With r2SCAN, we obtain for AgAl$_{3}$As$_{2}$Se$_{2}$ (P$\bar{4}$m2) a strongest Raman line of 125 cm-1, a strongest Raman line percent of area of 50, a strongest Raman line efficiency of 880 ×10⁻⁹ per cm per sr, a total Raman efficiency of 1800 ×10⁻⁹ per cm per sr and a mean electronic permittivity of 7.05.
With r2SCAN, we obtain for SrAu$_{5}$ (P6/mmm) a strongest Raman line of 73 cm-1.